Simulation summary

- indium gallium oxide (amorphous, 3 In per 1 Ga), O atom (of a hydroxyl; neighbours In at 2.21 Å (which has 5 O), In at 2.24 Å (6 O), In at 2.25 Å (6 O); H at 0.970 Å; 0.97 Å from the defect) at an O vacancy holding two H (charge +2; as one H on metal and a hydroxyl; the missing O was bonded to 3 In and 1 Ga; nearest metals In at 2.1 Å, Ga at 2.2 Å, In at 2.2 Å, In at 2.5 Å and In at 3.4 Å): r2SCAN ΔSCF (remark: a learned potential made the glass; without the cell's charged background, about 0.2 eV higher per unit of positive charge) O 1s core-level binding energy shift relative to the O average in the defect-free film 2.21 eV
- amorphous Ga-Zn oxide (Ga:Zn = 1:1), O atom (neighbours Ga at 1.88 Å (which has 4 O), Ga at 1.89 Å (4 O), Zn at 1.99 Å (4 O); 2.38 Å from the defect) at an O vacancy holding one H (charge +1; as H on metal; the missing O was bonded to 2 Ga and 2 Zn; nearest metals Ga at 1.8 Å, Ga at 2.1 Å, Zn at 2.4 Å, Zn at 2.4 Å and Zn at 3.5 Å): LAK ΔSCF on r2SCAN geometries (remark: not checked against measurements; a learned potential made the glass; without the cell's charged background, about 0.2 eV higher per unit of positive charge) O 1s core-level binding energy shift relative to the O average in the defect-free film 0.28 eV
- amorphous 1:4:1 indium-gallium-zinc oxide, O atom (neighbours Ga at 1.79 Å (which has 4 O), Ga at 1.95 Å (5 O), Zn at 1.97 Å (4 O)), defect-free, quenched sample 6: r2SCAN ΔSCF (remark: not checked against measurements; a learned potential made the glass) O 1s core-level binding energy shift relative to the O average in the defect-free film -0.30 eV
- Al2O3-covered, arsenic-terminated In0.5Ga0.5As(001), O atom (bonded to 3 Al at 1.80 to 1.84 Å; 3.0 Å from the defect's centre; 1.8 Å into the amorphous Al2O3 from the interface) at an As dangling bond (backed by one Al, one Ga and one In) with O in place of the As (charge 0; 0.7 Å into the In0.5Ga0.5As from the interface) in a stack: r2SCAN ΔSCF on HSE06 geometries (remark: atoms' shifts narrowly missed their lab check; one small model of the interface; the alloy is an ordered stand-in) O 1s BE shift (reference: mean peak position inside the amorphous Al2O3, defect absent) -0.40 eV
- rutile TiO2 (#136), (H_i–Al_Ti) defect complex, charge 0, atom: O with 2 Ti at 1.89 to 1.96 Å and 1 Al at 1.91 Å, 1.9 Å from the defect: r2SCAN ΔSCF (remark: such values missed their lab check) O 1s core-electron binding energy shift (ΔCEBE) relative to the pristine lattice 0.00 eV, O 1s BE shift due to initial-state effects, relative to the perfect lattice -0.23 eV, core-hole screening component of the oxygen 1s XPS chemical shift vs. the defect-free crystal 0.23 eV
- c-In2O3, (Zn_In–Si_In) defect complex, charge 0, on the In site with 6 O at 2.13 to 2.23 Å, atom: O with 1 Si at 1.65 Å and 2 In at 2.33 Å, 1.7 Å from the defect: PBEsol ΔSCF on r2SCAN geometries (remark: such values missed their lab check) O 1s core-electron binding energy shift (ΔCEBE) relative to the pristine lattice 0.07 eV
- monoclinic HfO2 (#14), (Cu_i–Sc_Hf) defect complex, charge -2, atom: O with 1 Cu at 2.00 Å, 2 Hf at 2.11 to 2.12 Å, 1 Sc at 2.12 Å and 1 O at 2.55 Å, 2.0 Å from the defect: HSE06 ΔSCF on r2SCAN geometries (remark: such values missed their lab check) O 1s XPS chemical shift vs. the equivalent site in the defect-free crystal -0.86 eV, O 1s XPS chemical shift vs. the mean of all oxygen sites in the defect-free crystal -1.12 eV
- hydroxylated α-quartz SiO2(10-10) with 7.6 vicinal silanol groups per nm², O atom (bonded to O and Si of the surface) of reacted atomic O (turned into HO2 (with OH from the slab, on Si)), coverage 0.76 per nm²: r2SCAN ΔSCF on r2SCAN+rVV10 geometries (remark: not checked against measurements; other products may be lower; less sure, as electrons probably drifted into a level that the hole pulls down) O 1s BE shift from O with 2 bonded H neighbors in H2O vapor -0.53 eV, electronic relaxation part of the oxygen 1s XPS shift, referenced to O attached to 2 H in H2O vapour -2.51 eV
- clean Ta(110), O atom (bonded to 3 Ta of the surface; one of 3 alike) of reacted O3 (split into 3 × O (on Ta)), coverage 0.81 per nm²: RPBE ΔSCF on r2SCAN+rVV10 geometries (remark: not checked against measurements; other products may be lower) O 1s XPS BE shift (ref. O bonded to O in O3 gas, adsorbate-free surface WF added) -6.35 eV
- ZrSiO4 (#141), (V_O–V_O) defect complex, charge -2, atom: O with 1 Si at 1.59 Å and 1 Zr at 2.02 Å, 4.3 Å from the defect: HSE06 ΔSCF on r2SCAN geometries (remark: such values missed their lab check) O 1s core-electron binding energy shift (ΔCEBE) relative to the pristine lattice -1.31 eV
- gallium zinc oxide (amorphous, 2 Ga per 1 Zn), O atom (neighbours Ga at 1.79 Å (which has 4 O), Ga at 1.82 Å (5 O); 3.53 Å from the defect) at an O vacancy with one H 3.0 Å away (charge -1; as H on metal; the missing O was bonded to 2 Ga and 2 Zn; the metals nearest to the vacant site are Ga at 1.1 Å, Ga at 1.7 Å, Zn at 2.5 Å, Ga at 3.2 Å and Zn at 3.4 Å): LAK ΔSCF on r2SCAN geometries (remark: not checked against measurements; a learned potential made the glass; metals trap two of the electrons; includes a lasting rearrangement of the glass; without the cell's charged background, about 0.2 eV higher per unit of positive charge) O 1s core-level binding energy shift relative to the O average in the defect-free film -0.97 eV
- hydroxylated (0001) surface of hexagonal La2O3 with 10.0 OH groups per nm², surface O atom (bonded to 5 La; 3.3 Å below the adsorbate-free surface's top heavy atom) beside the adsorbed product of the step O-H* + AlCl3 → O-AlCl2* + HCl, coverage 0.83 per nm²: PBEsol ΔSCF on r2SCAN+rVV10 geometries (remark: its lab check passed, but had no case like this; one of several forms of this termination; the surface is metastable, as it has a lower form; the substrate's O line converged slowly; the product may have lower forms; a little less sure, as it converged slowly) O 1s chemical shift referenced to the substrate's own O 1s line -0.47 eV
- indium gallium oxide (amorphous, 1 In per 1 Ga), O atom (neighbours Ga at 1.84 Å (which has 4 O), In at 2.07 Å (5 O), In at 2.24 Å (6 O)), defect-free, quenched sample 6: r2SCAN ΔSCF (remark: not checked against measurements; a learned potential made the glass) O 1s core-level binding energy shift relative to the O average in the defect-free film 0.01 eV
- indium gallium oxide (amorphous, 1 In per 2 Ga), O atom (neighbours Ga at 1.78 Å (which has 4 O), Ga at 1.79 Å (4 O); 3.12 Å from the defect) at an O vacancy (charge +2; the missing O was bonded to 2 In and 1 Ga; nearest metals In at 2.2 Å, In at 2.3 Å, Ga at 2.8 Å, Ga at 3.3 Å and Ga at 3.5 Å): HSE06 ΔSCF on r2SCAN geometries (remark: not checked against measurements; a learned potential made the glass; includes a lasting rearrangement of the glass; without the cell's charged background, about 0.2 eV higher per unit of positive charge) O 1s core-level binding energy shift relative to the O average in the defect-free film -0.48 eV
- amorphous 2:1:1 indium-gallium-zinc oxide, O atom (of those within 4 Å) whose 1s level changes most at an O vacancy holding two H (charge 0): r2SCAN ΔSCF (remark: not checked against measurements; a learned potential made the glass; some sites include a lasting rearrangement of the glass) O 1s core-level shift (CLS) averaged over 8 sites and referenced to the mean O binding energy in the defect-free film 0.03 eV, O 1s core-level binding energy shift relative to the O average in the defect-free film (minimum over 8 sites) -0.50 eV, O 1s BE shift vs. the defect-free film's O mean (highest of 8 sites) 0.63 eV, site-to-site variation (1σ) in the O 1s core-level shift across 8 sites 0.36 eV
- indium gallium oxide (amorphous, 1 In per 5 Ga), O atom (neighbours Ga at 1.87 Å (which has 4 O), Ga at 1.88 Å (5 O), Ga at 1.91 Å (5 O)), defect-free, quenched sample 7: r2SCAN ΔSCF (remark: not checked against measurements; a learned potential made the glass) O 1s core-level binding energy shift relative to the O average in the defect-free film 0.62 eV
- indium gallium oxide (amorphous, 2 In per 1 Ga), hydroxyl's O at interstitial H (charge -1; with two electrons trapped on metals): HSE06 ΔSCF on r2SCAN geometries (remark: a learned potential made the glass; without the cell's charged background, about 0.2 eV higher per unit of positive charge; most sites may ionize in a larger cell; some sites aren't minima in HSE06; some sites include a lasting rearrangement of the glass; most sites are probably less stable than at charge +1) O 1s core-level shift (CLS) averaged over 33 sites and referenced to the mean O binding energy in the defect-free film 1.09 eV, O 1s core-level binding energy shift relative to the O average in the defect-free film (minimum over 33 sites) 0.15 eV, O 1s BE shift vs. the defect-free film's O mean (highest of 33 sites) 2.10 eV, O 1s BE shift vs. the defect-free film's O mean (average of the 5 sites with 2 In as bonded neighbors) 0.76 eV, average O 1s binding energy of the 10 sites bonded to 2 In and 1 Ga minus the average for O in the defect-free film 1.35 eV, O 1s BE shift vs. the defect-free film's O mean (average of the 14 sites with 3 In as bonded neighbors) 0.96 eV
- alpha-Al2O3 (#167), (Zn_Al–Y_Al) defect complex, charge -1, atom: O with 2 Al at 1.75 to 1.83 Å, 1 Y at 2.04 Å and 1 Zn at 2.18 Å, 2.0 Å from the defect: r2SCAN ΔSCF (remark: such values missed their lab check) O 1s core-electron binding energy shift (ΔCEBE) relative to the pristine lattice -1.37 eV, O 1s BE shift due to initial-state effects, relative to the perfect lattice -1.23 eV, core-hole screening component of the oxygen 1s XPS chemical shift vs. the defect-free crystal -0.14 eV
- amorphous 5:1:6 indium-gallium-zinc oxide, O atom (neighbours Zn at 2.01 Å (which has 5 O), Zn at 2.02 Å (4 O), Zn at 2.12 Å (4 O), In at 2.21 Å (5 O)), defect-free, quenched sample 7: LAK ΔSCF on r2SCAN geometries (remark: not checked against measurements; a learned potential made the glass) O 1s core-level binding energy shift relative to the O average in the defect-free film -0.20 eV
- amorphous In-Ga-Zn oxide (In:Ga:Zn = 3:2:1), O atom (neighbours Ga at 1.84 Å (which has 4 O), Ga at 1.86 Å (4 O), Zn at 2.13 Å (4 O), In at 2.62 Å (6 O)), defect-free, quenched sample 3: LAK ΔSCF on r2SCAN geometries (remark: not checked against measurements; a learned potential made the glass) O 1s core-level binding energy shift relative to the O average in the defect-free film 0.52 eV
- indium zinc oxide (amorphous, 2 In per 1 Zn), O atom (of a hydroxyl; neighbours In at 2.22 Å (which has 5 O), In at 2.30 Å (5 O), In at 2.44 Å (6 O); H at 0.975 Å; 0.98 Å from the defect) at two interstitial H from a split H2 (charge 0; as one H on metal and a hydroxyl; the metals nearest to either H are Zn at 1.7 Å, In at 2.1 Å, In at 2.6 Å, In at 2.8 Å and In at 2.9 Å): r2SCAN ΔSCF (remark: a learned potential made the glass) O 1s core-level binding energy shift relative to the O average in the defect-free film 1.61 eV
- a-Al2O3/a-InGaZnO4 stack, added O atom (bonded to 2 Al at 1.75 to 1.85 Å and 1 In at 2.16 Å; 1.8 Å into the amorphous Al2O3 from the interface) at interstitial O (charge -2; 1.8 Å into the amorphous Al2O3 from the interface) in a stack: HSE06 ΔSCF (remark: atoms' shifts narrowly missed their lab check; one small model of the interface; includes a wider rearrangement of the stack; atoms move off their sites) O 1s BE shift (reference: mean peak position inside the amorphous Al2O3, defect absent) -1.00 eV
- Al2O3 on (0001) Al0.25Ga0.75N, O atom (bonded to 3 Al at 1.76 to 2.04 Å; 2.1 Å from the defect's centre; 3.1 Å into the amorphous Al2O3 from the interface at the Ga face (0001) of Al0.25Ga0.75N) at an O vacancy (charge +2; 3.6 Å into the amorphous Al2O3 from the interface at the Ga face (0001) of Al0.25Ga0.75N) in a stack: HSE06 ΔSCF (remark: atoms' shifts narrowly missed their lab check; one small model of the interface; the glass has partly ordered; includes a wider rearrangement of the stack) O 1s BE shift (reference: mean peak position inside the amorphous Al2O3, defect absent) 0.45 eV
- amorphous InGaZnO4 of low density (4.75 g/cm³), hydroxyl's O at interstitial H (charge -1; with two electrons trapped on metals): LAK ΔSCF on r2SCAN geometries (remark: a learned potential made the glass; without the cell's charged background, about 0.2 eV higher per unit of positive charge; some sites may ionize in a larger cell; some sites aren't minima in HSE06; some sites include a lasting rearrangement of the glass; most sites are probably less stable than at charge +1) average O 1s binding energy of the 7 sites bonded to 1 In and 1 Zn minus the average for O in the defect-free film 0.74 eV, average O 1s binding energy of the 4 sites bonded to 1 In and 2 Zn minus the average for O in the defect-free film 1.66 eV